Computed values

With rev-vdW-DF2, we obtain for the reaction Ir(MeCp)(cod)* → Ir(cyclo[CCH2CH2CHCHCH2CH2CH])(MeCp)* + H* on Ir(211) precovered with 5.5 H per nm² (1.82 nm² cell, cod: 1,5-cyclooctadiene) (remark: this method missed its lab check on clean surfaces' barriers; the barrier may be far too high, as the path may not begin at the reactant's lowest pose; any barrier to entering the layer is left out) a transition-state energy referenced to the vapor-phase reactant of -2.45 eV.
Calculations on RhCl3* → RhCl2* + Cl* on Si-terminated RhSi(011) (MnP type, b < a < c) with 8.2 I nm⁻² preadsorbed (1.58 nm² cell) with r2SCAN+rVV10//rev-vdW-DF2 (remark: the same calculation in rev-vdW-DF2 missed its lab check on clean surfaces' barriers; the saddle has no imaginary mode on a rigid slab) yield a transition-state energy referenced to the vapor-phase reactant of -1.82 eV and a transition-state energy relative to that on the clean surface, both referenced to the gas phase of 2.69 eV.
Calculations on Al(N(CH$_{3}$)$_{2}$)2(EtCp)* → Al(N(CH$_{3}$)$_{2}$)2* + (EtCp)* over RuAl(110), Al/Ru termination with r2SCAN+rVV10//rev-vdW-DF2 (remark: the same calculation in rev-vdW-DF2 missed its lab check; the slab's lower magnetic state isn't used) yield a transition-state energy referenced to the vapor-phase reactant of -3.89 eV.
With r2SCAN+rVV10//rev-vdW-DF2, we obtain for the reaction Ru(EtCp)2* → Ru(cyclo[C(CHCH3)CHCHCHCH])(EtCp)* + H* on Ru(0001) precovered with 3.8 CO per nm² (1.59 nm² cell) (remark: the same calculation in rev-vdW-DF2 missed its lab check on clean surfaces' barriers; any barrier to entering the layer is left out) a transition-state energy referenced to the vapor-phase reactant of -1.76 eV.
With optB88-vdW//rev-vdW-DF2, we obtain for the reaction SiH3CH3* → CH3* + SiH3* on Si-terminated NiSi2(111) precovered with 5.2 CH2CHCH2 per nm² (1.15 nm² cell) (remark: the same calculation in rev-vdW-DF2 missed its lab check on clean surfaces' barriers; the layer has a lower arrangement that the search missed; the barrier may be too high, as the path starts above the reactants' lowest state; the layer rearranges into a higher form than its reference, and a lower one may exist; the search may have missed a lower arrangement of the layer) a transition-state energy referenced to the vapor-phase reactant of 3.11 eV.
With rev-vdW-DF2, we obtain for SiH$_{3}$CH$_{3}$* dissociation into SiH$_{2}$CH$_{3}$* and H* on Si-terminated NbSi$_{2}$(10-12) with 5.2 preadsorbed I atoms per nm² (A = 1.53 nm²) (remark: this method missed its lab check on clean surfaces' barriers; the surface itself rearranges; the layer rearranges into a higher form than its reference, and a lower one may exist; any barrier to entering the layer is left out) a transition-state energy referenced to the vapor-phase reactant of -0.34 eV.
With optB88-vdW//rev-vdW-DF2, we obtain for the reaction TiCpCl3* → Ti(cyclo[CCHCHCHCH])Cl3* + H* on Si-terminated C54-TiSi2(111) precovered with 17.6 Ti per nm² (1.36 nm² cell) (remark: the same calculation in rev-vdW-DF2 missed its lab check on clean surfaces' barriers; only an estimate, as no saddle converged; further bonds break past the saddle) a transition-state energy referenced to the vapor-phase reactant of -4.08 eV.
Calculations on the decomposition of adsorbed SiH$_{3}$N(C(CH$_{3}$)(NCH$_{3}$))(CH$_{3}$) to adsorbed N,N'-dimethylacetamidinate and adsorbed SiH$_{3}$ over Ni(111) (Me-amd: N,N'-dimethylacetamidinate) with optB88-vdW//rev-vdW-DF2 (remark: the same calculation in rev-vdW-DF2 missed its lab check; it probably has a faster way to split; only an estimate, as no saddle converged; a reactant or product has no intact minimum) yield a transition-state energy referenced to the vapor-phase reactant of -0.40 eV.
Calculations on the elementary step Mo(acac)3* → Mo(CH$_{3}$C(O)CC(CH$_{3}$)O)(acac)2* + H* on Mo(110) with 6.8 NH nm⁻² preadsorbed (1.75 nm² cell, acac: acetylacetonate) with RPBE//rev-vdW-DF2 yield a transition-state energy referenced to the vapor-phase reactant of 1.64 eV and a transition-state energy relative to that on the clean surface, both referenced to the gas phase of 3.00 eV.
Calculations on the reaction Sc(MeCp)3* → Sc(cyclo[C(CH2)CHCHCHCH])(MeCp)2* + H* on Al/Sc-terminated Al3Sc(111) precovered with 3.4 C2H5 per nm² (2.03 nm² cell) with RPBE//rev-vdW-DF2 (remark: the surface itself rearranges; the layer rearranges into a higher form than its reference, and a lower one may exist; any barrier to entering the layer is left out) yield a transition-state energy referenced to the vapor-phase reactant of 2.88 eV.
With rev-vdW-DF2, we obtain for the reaction Ni(tmeda)Cl2* → NiCl2* + tmeda* on Ni/Si-terminated NiSi(111) precovered with 5.2 Cl per nm² (1.54 nm² cell, tmeda: tetramethylethylenediamine) (remark: this method missed its lab check on clean surfaces' barriers; the layer rearranges into a higher form than its reference, and a lower one may exist; the search may have missed a lower arrangement of the layer; the path may rise further; any barrier to entering the layer is left out; only an estimate, as no saddle converged) a transition-state energy referenced to the vapor-phase reactant of -1.07 eV.
With optB88-vdW//rev-vdW-DF2, we obtain for the reaction Rh(EtCp)(cod)* → Rh(cyclo[CCH2CH2CHCHCH2CH2CH])(EtCp)* + H* on Rh(211) precovered with 11.2 H per nm² (1.78 nm² cell, cod: 1,5-cyclooctadiene) (remark: the same calculation in rev-vdW-DF2 missed its lab check on clean surfaces' barriers; the barrier may be too high, as the path starts above the reactants' lowest state) a transition-state energy referenced to the vapor-phase reactant of -1.34 eV and a transition-state energy relative to that on the clean surface, both referenced to the gas phase of 1.27 eV.
With optB88-vdW//rev-vdW-DF2, we obtain for the reaction AlCpI2* → AlCpI* + I* on Al/Cu-terminated η2-CuAl(001) (axes b < c < a) (remark: the same calculation in rev-vdW-DF2 missed its lab check; the barrier may be too low, as DFT didn't follow the whole path) a transition-state energy referenced to the vapor-phase reactant of -2.43 eV.
Calculations on Al(CH$_{3}$)$_{2}$Cl* → Al(CH$_{3}$)Cl* + CH$_{3}$* on acac-precovered (2.4 nm⁻²) Al/Ni-terminated NiAl(110) (1.64 nm² cell, acac: acetylacetonate) with RPBE//rev-vdW-DF2 (remark: the saddle has no imaginary mode on a rigid slab) yield a transition-state energy referenced to the vapor-phase reactant of 1.27 eV.
With RPBE//rev-vdW-DF2, we obtain for the bond-breaking step that turns adsorbed TiF$_{4}$ into adsorbed TiF$_{3}$ plus fluorine adatom on Si/Ti-terminated Ti$_{5}$Si$_{3}$(0001) (remark: the saddle has no imaginary mode on a rigid slab; the program warned about an electronic state; the top lies below the separated reactants or products) a transition-state energy referenced to the vapor-phase reactant of -1.12 eV.
With rev-vdW-DF2, we obtain for the dissociation of adsorbed AlI$_{3}$ into adsorbed AlI$_{2}$ and I on Al/Ir-terminated IrAl(110) at a preadsorbed Ir coverage of 15.6 nm⁻² (A = 1.02 nm²) (remark: this method missed its lab check on clean surfaces' barriers) a transition-state energy referenced to the vapor-phase reactant of -3.44 eV.
Calculations on H loss from SiH$_{2}$Cl$_{2}$* to give SiHCl$_{2}$* and H* on the Si-terminated (112) facet of tetragonal-phase WSi$_{2}$ already carrying 14.5 O adatoms per nm² (A = 1.24 nm²) with optB88-vdW//rev-vdW-DF2 (remark: the same calculation in rev-vdW-DF2 missed its lab check on clean surfaces' barriers; the layer has a lower arrangement that the search missed; the barrier may be too high, as the path starts above the reactants' lowest state; the surface itself rearranges; the layer rearranges into a higher form than its reference, and a lower one may exist; may include a further rebuilding of the surface) yield a transition-state energy referenced to the vapor-phase reactant of 2.20 eV and a transition-state energy relative to that on the clean surface, both referenced to the gas phase of 2.32 eV.
Calculations on the reaction Cu(P(CH3)3)(Cp)* → Cu(cyclo[CCHCHCHCH])(P(CH3)3)* + H* on Al-terminated θ-CuAl2(001) precovered with 6.0 C2H5 per nm² (A = 1.83 nm²) with rev-vdW-DF2 (remark: this method missed its lab check on clean surfaces' barriers; the barrier may be too high, as the path starts above the reactants' lowest state; the surface itself rearranges; the layer rearranges into a higher form than its reference, and a lower one may exist; the search may have missed a lower arrangement of the layer) yield a transition-state energy referenced to the vapor-phase reactant of 2.41 eV.
Calculations on adsorbed SiF$_{3}$CH$_{3}$ splitting into adsorbed CH$_{3}$ and SiF$_{3}$ on tetragonal MoSi$_{2}$(110) with Mo/Si termination with RPBE//rev-vdW-DF2 (remark: DFT didn't follow the whole path) yield a transition-state energy referenced to the vapor-phase reactant of 1.42 eV.
Calculations on SiHCl$_{3}$* dissociation into SiHCl$_{2}$* and Cl* on Si-terminated TaSi$_{2}$(10-12) with 15.7 preadsorbed F atoms per nm² (A = 1.53 nm²) with r2SCAN+rVV10//rev-vdW-DF2 (remark: the same calculation in rev-vdW-DF2 missed its lab check on clean surfaces' barriers; the layer has a lower arrangement that the search missed; the surface itself rearranges; counts from the reactant's rearranged layer; the top may be too high, as its layer is in a higher form than the reactant's; the search may have missed a lower arrangement of the layer; may include a further rebuilding of the surface; further bonds break past the saddle) yield a transition-state energy referenced to the vapor-phase reactant of 2.73 eV.
With r2SCAN+rVV10//rev-vdW-DF2, we obtain for the fragmentation of surface-bound AlH(CH$_{3}$)$_{2}$ into AlH(CH$_{3}$) and CH$_{3}$ adsorbates on Al-terminated Al$_{3}$Ti(110) after preadsorption of 15.0 × 10¹⁴ F atoms/cm² (A = 1.4 nm²) (remark: the same calculation in rev-vdW-DF2 missed its lab check on clean surfaces' barriers; the layer has a lower arrangement that the search missed; the barrier may be too high, as the path starts above the reactants' lowest state; the saddle has no imaginary mode on a rigid slab; the surface itself rearranges; the layer rearranges into a higher form than its reference, and a lower one may exist; may include a further rebuilding of the surface; the saddle is mainly another motion than the bond's breaking) a transition-state energy referenced to the vapor-phase reactant of 0.46 eV.
Calculations on the reaction Al(Me-amd)I2* → AlI2* + Me-amd* on Al-terminated Ni2Al3(10-11) (Me-amd: N,N'-dimethylacetamidinate) with RPBE//rev-vdW-DF2 (remark: only an estimate, as no saddle converged) yield a transition-state energy referenced to the vapor-phase reactant of 0.51 eV.
With optB88-vdW//rev-vdW-DF2, we obtain for the reaction Pt(CH3)2(CO)2* → Pt(CH3)2(CO)* + CO* on Si-terminated PtSi(011) (axes b < a < c) precovered with 17.7 Pt per nm² (A = 1.58 nm²) (remark: the same calculation in rev-vdW-DF2 missed its lab check on clean surfaces' barriers) a transition-state energy referenced to the vapor-phase reactant of -2.38 eV.
Calculations on the reaction HF* → F* + H* on Si-terminated IrSi(011) (axes b < a < c) precovered with 10.2 F per nm² (1.57 nm² cell) with optB88-vdW//rev-vdW-DF2 (remark: the same calculation in rev-vdW-DF2 missed its lab check on clean surfaces' barriers; the layer has a lower arrangement that the search missed; the surface itself rearranges; counts from the reactant's rearranged layer; the search may have missed a lower arrangement of the layer; may include a further rebuilding of the surface) yield a transition-state energy referenced to the vapor-phase reactant of 0.55 eV and a transition-state energy relative to that on the clean surface, both referenced to the gas phase of 0.66 eV.